## hafnon (hafnium(IV) silicate), substitutional gold impurity at the hafnium site
r2SCAN with HSE06 band edges results
remark: spin-orbit coupling matters here, and is left out; less sure for a partly filled d or f shell; the host's gap may be too narrow
transition level above valence band (-2/-3): 4.91 eV
transition level below conduction band (-2/-3): 2.33 eV

## hydroxylated monoclinic HfO2(-111), with 2.3 terminal OH and 2.3 bridging OH per nm², band of the Hf-O stretch of OH bonded to Hf (one mode per cell) at the reacting site before the step O-H* + TaCl5 → O-TaCl4* + HCl, 1.3 nm² cell
r2SCAN+rVV10 results
remark: not checked against measurements; less sure, as it couples to atoms that were held
infrared intensity (per cell, field normal to the surface): 27 km/mol

## amorphous oxide of Ga and Zn in the atomic ratio 5:1, O atom (of a hydroxyl; neighbours Ga at 1.89 Å (which has 4 O), Zn at 2.02 Å (4 O), Zn at 2.20 Å (5 O); H at 1.007 Å; 1.01 Å from the defect) at interstitial H (charge +1; as a hydroxyl; nearest metals Ga at 2.4 Å, Zn at 2.5 Å, Zn at 2.5 Å, Ga at 2.6 Å and Ga at 2.8 Å)
HSE06 ΔSCF on r2SCAN geometries results
remark: a learned potential made the glass; without the cell's charged background, about 0.2 eV higher per unit of positive charge
core-level O 1s binding-energy shift (relative to its element's mean in the defect-free film): 1.21 eV

## isolated W adatom on Al(111) with 25% Si in the top layer
r2SCAN+rVV10 results
remark: this method missed its lab check on metal adatoms; the adatom is metastable, as it's lower once it enters or rearranges the surface; the added element's arrangement is assumed
adsorption energy from the free atom (negative if bound): -4.984 eV